Computed values

When a Zn atom (bonded to 4 O; 3.86 Å from the defect) at interstitial H (charge +1; as a hydroxyl; nearest metals In at 2.4 Å, In at 2.6 Å, Ga at 2.9 Å, In at 3.0 Å and Ga at 3.1 Å) in amorphous InGaZnO4 is calculated with r2SCAN (remark: not checked against measurements; a learned potential made the glass; without the cell's charged background, about 0.2 eV higher per unit of positive charge; with the core hole its sign may differ), the initial-state contribution to the Zn 1s binding energy shift from the average over Zn atoms in the defect-free film is 0.03 eV and the initial-state ΔBE(Zn 1s) vs. the same atom without the defect is 0.02 eV.
We ran r2SCAN on a Zn atom (bonded to 4 O; 3.75 Å from the defect) at an O vacancy (charge +2; the missing O was bonded to 4 Zn; nearest metals Zn at 2.4 Å, Zn at 2.5 Å, Zn at 2.5 Å, Zn at 2.7 Å and Zn at 3.6 Å) in amorphous Ga-Zn oxide (Ga:Zn = 1:5) (remark: not checked against measurements; a learned potential made the glass; without the cell's charged background, about 0.2 eV higher per unit of positive charge; with the core hole its sign may differ) and found that its initial-state contribution to the Zn 1s binding energy shift from the average over Zn atoms in the defect-free film is 0.35 eV and its initial-state ΔBE(Zn 1s) vs. the same atom without the defect is 0.44 eV.
We ran r2SCAN on a Zn atom (neighbours O at 1.83, 1.85 and 1.99 Å; nearest metal Ga at 2.75 Å; 2.39 Å from the defect) at an O vacancy (charge +2; the missing O was bonded to 1 Ga and 2 Zn; nearest metals Zn at 2.4 Å, Zn at 2.5 Å, Ga at 3.0 Å, Zn at 3.6 Å and Zn at 3.6 Å) in amorphous In-Ga-Zn oxide (In:Ga:Zn = 1:1:2) (remark: not checked against measurements; a learned potential made the glass; without the cell's charged background, about 0.2 eV higher per unit of positive charge; with the core hole its sign may differ) and found that its initial-state contribution to the Zn 1s binding energy shift from the average over Zn atoms in the defect-free film is 1.05 eV and its initial-state ΔBE(Zn 1s) vs. the same atom without the defect is 1.46 eV.
When a Zn atom (bonded to 4 O; 2.43 Å from the defect) at an O vacancy holding one H (charge -1; as H on metal; the missing O was bonded to 1 In, 1 Ga and 2 Zn; nearest metals Zn at 1.6 Å, In at 1.6 Å, Zn at 2.1 Å, Zn at 2.4 Å and Ga at 2.9 Å) in a-InGaZnO (In:Ga:Zn = 1:1:4) is calculated with r2SCAN (remark: not checked against measurements; a learned potential made the glass; it may ionize in a larger cell; metals trap two of the electrons, and in HSE06 such forms are almost never as stable as charge +1; without the cell's charged background, about 0.2 eV higher per unit of positive charge; with the core hole its sign may differ), the initial-state contribution to the Zn 1s binding energy shift from the average over Zn atoms in the defect-free film is 0.38 eV and the initial-state ΔBE(Zn 1s) vs. the same atom without the defect is 0.24 eV.